NbRu5Si4 (P4/mmm, #123) / r2SCAN / resistivity–mean free path product along the worst axis: 27.1 ×10⁻¹⁶ Ω m²
ScHf2Zr7 (Immm, #71) / r2SCAN / resistivity–mean free path product along the worst axis: 25.8 ×10⁻¹⁶ Ω m²
RhCu5Zn6 (Cmmm, #65) / r2SCAN / resistivity–mean free path product along the worst axis: 11.9 ×10⁻¹⁶ Ω m²
YPt2Ga3 (P6/mmm, #191) / r2SCAN / resistivity–mean free path product along the worst axis: 14.3 ×10⁻¹⁶ Ω m²
LaNiRuSi2 (I-4m2) / r2SCAN / resistivity–mean free path product along the worst axis: 20.3 ×10⁻¹⁶ Ω m²
Y2NiN2 (I4/mmm, #139) / r2SCAN / resistivity–mean free path product along the worst axis: 119 ×10⁻¹⁶ Ω m²
Fe3Rh2 (I4/mmm, #139) / r2SCAN / resistivity–mean free path product along the worst axis: 11.0 ×10⁻¹⁶ Ω m² / spin polarisation of the current: 69 %
Rh4SnSb3 (Pm, #6) / r2SCAN / resistivity–mean free path product along the worst axis: 32.4 ×10⁻¹⁶ Ω m²
SmScGe (I4/mmm, #139) / r2SCAN / resistivity–mean free path product along the worst axis: 71.0 ×10⁻¹⁶ Ω m² / spin polarisation of the current: 67 %
SrAlBi (Pnma, #62) / r2SCAN+rVV10 / resistivity–mean free path product along the worst axis: 151 ×10⁻¹⁶ Ω m²
LaNiCu2 (R3m) / r2SCAN / resistivity–mean free path product along the worst axis: 28.4 ×10⁻¹⁶ Ω m²
MoZnAl2 (I4/mmm, #139) / r2SCAN / resistivity–mean free path product along the worst axis: 74.4 ×10⁻¹⁶ Ω m²
LaNiSi (P-6m2, #187) / r2SCAN / resistivity–mean free path product along the worst axis: 36.3 ×10⁻¹⁶ Ω m²
SrPt2SnGe (P4/nmm) / r2SCAN / resistivity–mean free path product along the worst axis: 38.8 ×10⁻¹⁶ Ω m²
Y5Sn3Se (P6_3/mcm, #193) / r2SCAN / resistivity–mean free path product along the worst axis: 57.9 ×10⁻¹⁶ Ω m² / spin polarisation of the current: 13 %
Fe5Pd (Cmmm, #65) / r2SCAN / resistivity–mean free path product along the worst axis: 11.0 ×10⁻¹⁶ Ω m² / spin polarisation of the current: 64 %